formula & space group & case & functional & remark & result \\
\hline
LaSn & - & (001) surface slab, film thickness ~13 Å & DFT-PBEsol & - & density of states within about 0.2 eV of the Fermi level 0.860 states/eV per atom \\
Hf2MoSi2 & P4/mbm, #127 & (101) facet, slab thickness = 11.4 Å & DFT-r2SCAN & - & density of states within about 0.2 eV of the Fermi level 0.459 states/eV per atom \\
La3Bi2Se & - & (10-10) surface slab, thickness ≈ 12 Å, indices referred to the ordered cell, As substituted for the outermost Bi & optPBE-vdW & - & density of states within about 0.2 eV of the Fermi level 0.802 states/eV per atom \\
WSi2C3 & Imm2, #44 & (100) facet, slab thickness = 9.1 Å & EV93 & - & density of states within about 0.2 eV of the Fermi level 0.277 states/eV per atom \\
Ca2NiCuSn4 & Amm2, #38 & (010) facet, slab thickness = 4.4 Å & DFT-r2SCAN & - & density of states within about 0.2 eV of the Fermi level 0.506 states/eV per atom \\
SrIn8 & I4/mmm, #139 & - & BEEF-vdW & - & density of states within about 0.2 eV of the Fermi level 0.443 states/eV per atom \\
CoNi2Cu & R-3m, #166 & (11-20) facet, slab thickness = 3.7 Å & r2SCAN+rVV10 & - & density of states within about 0.2 eV of the Fermi level 0.858 states/eV per atom; spin polarisation near the Fermi level -65.15 %; largest spin moment on one atom 2.157 μB \\
Ta4Mo & - & (100) surface slab, ~11 Å slab cut parallel to the {210} planes of the cubic parent structure & DFT-r2SCAN & - & density of states within about 0.2 eV of the Fermi level 0.963 states/eV per atom \\
Ti3Ir & Immm, #71 & (010) facet, slab thickness = 6.6 Å & DFT-r2SCAN & - & density of states within about 0.2 eV of the Fermi level 1.437 states/eV per atom \\
SrNiAl2 & Cmcm & (110) surface, 7.7 Å film & HLE17 & - & density of states within about 0.2 eV of the Fermi level 0.462 states/eV per atom \\
LuVO3 & Pnma & (100) surface, 11.1 Å film & vdW-DF2 & - & density of states within about 0.2 eV of the Fermi level 0.415 states/eV per atom; spin polarisation near the Fermi level 99.98 %; largest spin moment on one atom 1.774 μB \\
La2RuZn4 & P4/nmm & (100) surface, 3.5 Å film & DFT-PBEsol & - & density of states within about 0.2 eV of the Fermi level 0.790 states/eV per atom \\
AgSn5Sb4 & I4/mmm, #139 & (100) facet, slab thickness = 9.0 Å & DFT-r2SCAN & - & density of states within about 0.2 eV of the Fermi level 0.528 states/eV per atom \\
YSc2CuAl3Ge2 & Amm2 & (010) surface, 11.8 Å film & DFT-r2SCAN & - & density of states within about 0.2 eV of the Fermi level 0.444 states/eV per atom \\
MnGaSn & - & (001) surface slab, film thickness ~12 Å & DFT-HSE06 & - & density of states within about 0.2 eV of the Fermi level 0.340 states/eV per atom; spin polarisation near the Fermi level -28.03 %; largest spin moment on one atom 3.802 μB \\
CaIr4Si2 & P4_2/mnm, #136 & (001) facet, slab thickness = 3.8 Å & DFT-PBEsol & - & density of states within about 0.2 eV of the Fermi level 0.788 states/eV per atom \\
Hf3IrAl3Si2 & P-62m, #189 & (10-10) facet, slab thickness = 22.7 Å & r2SCAN+D3(BJ) & - & density of states within about 0.2 eV of the Fermi level 0.518 states/eV per atom \\
CrMoAs2 & Pmc21 & (010) surface, 18.7 Å film & r2SCAN+rVV10 & - & density of states within about 0.2 eV of the Fermi level 0.739 states/eV per atom \\
MgScGa & P-62m & (10-10) surface, 12.0 Å film & DFT (LDA) & - & density of states within about 0.2 eV of the Fermi level 0.677 states/eV per atom \\
Y3GaSe2 & Immm, #71 & (010) facet, slab thickness = 5.7 Å & DFT-HSE06 & - & density of states within about 0.2 eV of the Fermi level 0.268 states/eV per atom \\
TaRuO4 & I4_1md, #109 & (110) facet, slab thickness = 7.2 Å & DFT-r2SCAN & - & density of states within about 0.2 eV of the Fermi level 0.307 states/eV per atom; spin polarisation near the Fermi level -97.68 %; largest spin moment on one atom 0.758 μB \\
HfNiSi3 & Cmmm, #65 & (100) facet, slab thickness = 5.8 Å & DFT-HSE06 & - & density of states within about 0.2 eV of the Fermi level 0.347 states/eV per atom \\
MnAsSe & P21/c & (001) surface, 5.3 Å film & DFT-PBEsol & - & density of states within about 0.2 eV of the Fermi level 0.606 states/eV per atom; spin polarisation near the Fermi level 4.63 %; largest spin moment on one atom 2.038 μB \\
ordered Zr0.4Ti0.6N & Immm, #71 & (010) facet, slab thickness = 6.6 Å & DFT (LDA) & doubtful & density of states within about 0.2 eV of the Fermi level 0.460 states/eV per atom \\